DFT results

Task: estimate the r2SCAN+rVV10 result for ordered Ta0.5Nb0.5Si2 [F222].
Answer: net magnetic moment μ 0.00 Bohr magnetons per atom

Q: What does r2SCANh give for Zn16Mg7SrN16 [P-3m1]?
A: The calculated energy gap is 1.28 eV.